[LAK] Nb3W2Mo [P3m1], -1.6% uniaxial strain along [11-20]: D(E) averaged from about 0.2 eV below to about 0.2 eV above E_F = 0.680 states/eV per atom
[r2SCAN] Zn2InAl3O8 [Cm] (remark: doubtful: it includes the strain energy of another functional's geometry): enthalpy of formation = -2.50 eV per atom
[r2SCANh] LaInO3 [R-3c]: calculated bandgap energy = 4.50 eV
[PW91] rhombohedral HfCu [R-3m]: calculated bandgap energy = 0.00 eV
[PBEsol] hexagonal LaFeNi4 [P-6m2], (11-20)-plane biaxial strain: +2.4%, cell clamped out of plane: ⟨d_NN⟩ = 2.538 Å, min. Fe–1NN distance = 2.464 Å, maximum distance from Fe to its first-shell neighbors = 2.492 Å
[r2SCAN] trigonal ScAlP2 [P3m1]: electron band mass = 0.91 m_0
[PBEsol] orthorhombic WNb2 [Fmmm]: D(E) averaged from about 0.2 eV below to about 0.2 eV above E_F = 0.899 states/eV per atom, Fermi velocity averaged over the Fermi surface = 5.749 10⁵ m/s
[PBE] InS, 2D sheet, cell parameters taken from InSe: lowest optical-branch frequency at the BZ center (negative for an imaginary mode) = 42.12 cm^-1